Simulation summary

The (11-20) face of IrRhZn4Si2 (iridium rhodium zinc silicide) (P-6m2) (4.0 Å thin film) was studied in PET-MAD-S 1.6 (machine-learned potential), where its surface energy γ equals 1.52 J m-2.